[r2SCAN+rVV10] bare Ag(111), reaction SiMe3(NMe2) → SiMe3* + NMe2* (dissociative adsorption), 1.15 nm² cell: QTAIM (Bader) charge of the reacting Si atom at the transition state = 2.34 e, QTAIM (Bader) charge of the reacting N atom at the transition state = -1.03 e
[r2SCAN+rVV10] F/NH-terminated β-Si3N4(0001) (6.0 F/nm², 6.0 NH/nm²), etch step (*N)SiF3 + CHF3(g) → *N(CHF2) + SiF4(g) (CHF3 breaking the last Si-N back bond; once the site has reacted with 2 HF), 1.50 nm² surface cell: TS Bader partial charge on the reacting Si atom = 3.36 e, TS Bader partial charge on the reacting N atom = -2.15 e, TS Bader partial charge on the reacting C atom = 1.63 e, TS Bader partial charge on the reacting F atom = -0.86 e
[r2SCAN+rVV10] methylated a-SiO2 representing SiOCH, with surface densities of 2.8 nm⁻² for Si-CH3 and 1.4 nm⁻² for OH, reaction OH* + BuCCH → C6H9* + H2O (BuCCH = 1-hexyne), 1.45 nm² supercell (remark: one patch of a glass that a learned potential made; the slab may have a lower form): partial charge of the reacting Si atom at the transition state from Bader analysis = 3.32 e, partial charge of the reacting O atom at the transition state from Bader analysis = -1.32 e, partial charge of the reacting C atom at the transition state from Bader analysis = -0.23 e, partial charge of the reacting H atom at the transition state from Bader analysis = 0.44 e
[r2SCAN+rVV10] 4H-SiC(0001), otherwise H-terminated, reaction H2(g) + Cl* → H* + HCl(g) (exchange with a surface group; the two bonds swap partners) at a surface Si atom, H adsorbed on a neighbouring Si atom, 0.98 nm² slab cell: QTAIM (Bader) charge of the reacting Si atom at the transition state = 2.80 e, QTAIM (Bader) charge of the reacting Cl atom at the transition state = -0.58 e
[r2SCAN+rVV10] amorphous TiO2 with 4.1 OH per 100 Å² of surface, reaction O-[C4H12NSi]* + MoO2Cl2 → O-MoOCl2(O[C4H12NSi])* at a full inhibitor layer of bis(dimethylamino)dimethylsilane (bound by SiMe2(NMe2)2 + H* → SiC4H12N* + C2H7N; 2.0 per nm²), 1.46 nm² supercell (remark: one patch of a glass that a learned potential made): partial charge of the reacting Si atom at the transition state from Bader analysis = 3.08 e, partial charge of the reacting Mo atom at the transition state from Bader analysis = 2.58 e
[r2SCAN+rVV10] bare W(110) surface, reaction SiMe2(nOct)(NMe2) → SiMe2(nOct)* + NMe2* (SiMe2(nOct)(NMe2) = (dimethylamino)dimethyl(octyl)silane), 1.48 nm² supercell (remark: crowded by its periodic images): partial charge of the reacting Si atom at the transition state from Bader analysis = 2.17 e, partial charge of the reacting N atom at the transition state from Bader analysis = -1.26 e